First-principles data

[ωB97M-V//ωB97X-D3(BJ)] gas-phase dissociative electron attachment e⁻ + P(NMe2) → P + NMe2⁻ (remark: not checked against measurements): thermodynamic energy threshold E_thr at 0 K = 2.53 eV
[RPBE//rev-vdW-DF2] COOH(ads) → CO(ads) + OH(ads) on Al3Ti(110) with Al termination (remark: not checked against measurements): reaction energy at infinite separation of the adsorbed species = -1.05 eV
[r2SCAN+rVV10//rev-vdW-DF2] HCOO* dissociation to CO2* + H* at the (111) surface of rhodium (remark: not checked against measurements; the slab's lower magnetic state isn't used): reaction energy at infinite separation of the adsorbed species = 0.25 eV
[DFT (r2SCAN)] amorphous Ga-Zn oxide (Ga:Zn = 5:1), O atom (neighbours Ga at 1.85 Å (which has 4 O), Ga at 1.92 Å (4 O), Ga at 1.99 Å (4 O); 2.22 Å from the defect) at an O vacancy (charge +2; the missing O was bonded to 4 Ga; nearest metals Ga at 1.9 Å, Ga at 2.1 Å, Ga at 2.2 Å, Ga at 2.4 Å and Ga at 3.6 Å) (remark: such values missed their lab check; a learned potential made the glass): ¹⁷O quadrupolar coupling constant C_Q = 6.36 MHz, asymmetry η_Q of the quadrupole coupling tensor = 0.65
[ωB97X-D3(BJ)] the reactant complex of the gas-phase reaction MoO2Br2 + SiH(OSiH3)3 → MoO2(Si(OSiH3)3)Br + HBr, singlet; second reactant: a molecular model of a hydride; surface modeled: silica: Mo–Br distance (bond broken in the reaction) = 2.42 angstrom, Mayer bond order of the Mo–Br bond broken in the reaction = 1.01, H–Si distance (bond broken in the reaction) = 1.47 angstrom, Mayer bond order of the H–Si bond broken in the reaction = 0.99, r(Mo–Si) for the bond made in the reaction = 3.48 angstrom, MBO(Mo–Si) for the bond formed during the reaction = 0.00
[harmonic transition-state theory on optB88-vdW//rev-vdW-DF2] surface reaction CH3N(C)CH_ads → CH3NC_ads + CH_ads over Ni(111) (remark: the same calculation in rev-vdW-DF2 missed its lab check on barriers): base-10 logarithm of the forward reaction rate constant in s⁻¹ at 200 °C = 9.0, base-10 logarithm of the forward reaction rate constant in s⁻¹ at 300 °C = 9.8, base-10 logarithm of the forward reaction rate constant in s⁻¹ at 400 °C = 10.3, log10 of the reverse rate constant in s⁻¹ at 300 °C, per site at unit coverages = 0.3
[harmonic transition-state theory on rev-vdW-DF2] NH3* → NH2* + H* on Mo(110) precovered with 8.9 Cl/nm², surface cell area 1.12 nm² (remark: this method missed its lab check on clean surfaces' barriers; the barrier may be too high, as the path starts above the reactants' lowest state): log10(reaction probability per collision from the gas) at 300 °C, site blocking by the layer ignored = -10.6
[DFT (r2SCAN)] P42/nmc ZrO2 containing 12.5 cation% Gd, 6.25 cation% Ce and compensating vacancies on 3.12% of O sites, relaxed lattice parameters and positions (zero stress), one Zr26Gd4Ce2O62 SQS, no configurational averaging (remark: the same calculation in r2SCAN+rVV10 missed its lab check; the tetragonal cell has distorted in this method): energy relative to the monoclinic phase = -27.7 meV per formula unit
[B2GP-PLYP-D3(BJ)//ωB97X-D3(BJ)] gas-phase DI process e⁻ + RuH(PF3)2 → 2e⁻ + RuH(PF3)⁺ + PF3 (remark: not checked against measurements): thermodynamic energy threshold E_thr at 0 K = 9.73 eV
[LAK] SnNi3 (space group P63/mmc) (remark: not checked against measurements): ρλ along the a axis at constant λ = 19.4 ×10⁻¹⁶ Ω m², resistivity–mean free path product for transport along c, constant-λ approximation = 7.62 ×10⁻¹⁶ Ω m², orientation-averaged ρ₀λ figure of merit in the constant-mean-free-path approximation = 12.8 ×10⁻¹⁶ Ω m²
[TASK on r2SCAN geometries] heavily nitrogen-doped 4H-SiC (P6_3mc) with 0.781% carbon-site substitution (3.8×10²⁰ cm⁻³), r2SCAN cell dimensions of the dopant-free crystal, periodic neutral dopants, h site 4-fold coordinated by Si, local point group 3m, spin-orbit effects excluded (remark: the same calculation in HSE06 missed its lab check; another form is close in energy, and other methods may prefer it): calculated bandgap shift upon doping, measured between the host-like band edges = -0.013 eV
[HSE06//r2SCAN+rVV10] originally adsorbate-free (101) facet of anatase TiO2 after an uptake of 7.8 HF per nm², removal of one surface atom as TiF4(g), 1.16 nm² surface cell (remark: not checked against measurements; a rebuilt layer, which a real surface needn't reach; an upper bound): ΔE_rem (minimum over sites found, any ligands supplied by the surface) = 2.91 eV